Calculated properties

With HSE12, we obtain for Mn$_2$PtGe in P4/mmm (uniaxial strain ∥ [100]: -3.6%) a lowest optical phonon at the zone centre (negative if imaginary) of 90.56 cm⁻¹. With r²SCAN+rVV10, we obtain for TaTiC in Pmmn (at the lattice parameters of ZrTiC) a density of states within about 0.2 eV of the Fermi level of 0.581 states/eV per atom. Calculations on W$_2$Al$_2$S$_3$O$_5$ in P1 with AM05 yield a computed band gap of 0.00 eV. Calculations on Ga$_8$NP$_7$ in P$\bar{4}$m2 with r²SCAN+D4 yield a formation energy of -0.47 eV per atom. With HSE06, we obtain for InGeCrF$_6$ in P3 a computed band gap of 3.47 eV. With PET-OMAD-S (machine-learned potential), we obtain for Pb3S2Br2 in C2/m a formation energy of -0.74 eV per atom. With PBEsol, we obtain for TaNbMoP$_3$ in R3 an elastic constant C33 of 438.3 GPa, an elastic constant C44 of 201.3 GPa, a Poisson's ratio (Hill average) of 0.245, a longitudinal speed of sound in a polycrystal of 6.791 km/s, a transverse speed of sound in a polycrystal of 3.948 km/s and an elastic Debye temperature of 528.3 K. With r2SCAN, we obtain for Ga$_3$Al$_2$P$_2$Bi$_3$ in R3m a volume of 27.0 Å³ per atom. Calculations on AgSc$_2$In in P4/mmm (at the lattice parameters of MgSc$_2$In) with BEEF-vdW yield a density of states within about 0.2 eV of the Fermi level of 1.248 states/eV per atom and a mean Fermi velocity of 2.765 10⁵ m/s. With r²SCAN+rVV10, we obtain for Ag$_2$CdI$_4$ in I$\bar{4}$2m a volume of 36.6 Å³ per atom. With r2SCAN, we obtain for In$_3$Ga$_5$P$_2$As$_6$ in R3m (+3.6% [1$\bar{1}$00]/[0001] shear strain) a mean distance to the nearest neighbour of 2.469 Å, a shortest distance from P to its first shell of neighbours of 2.368 Å and a longest distance from P to its first shell of neighbours of 2.555 Å. With SG4, we obtain for AlNb$_2$MoW$_2$ in C2/m a volume of 16.0 Å³ per atom. Calculations on B6Sb5P in P31m (+1.5% shear strain between [11-20] and [0001]) with r2SCAN (remark: doubtful) yield a static dielectric constant of 11.1. Calculations on RbTe in Pbam with SG4 yield a lowest optical phonon at the zone centre (negative if imaginary) of 17.87 cm⁻¹. Calculations on ordered Cd$_{0.875}$Zn$_{0.125}$Se in P3m1 with PBEsol yield a formation energy of -0.57 eV per atom. With PBEsol, we obtain for SrAg3Si2 in P6/mmm a formation energy of -0.11 eV per atom.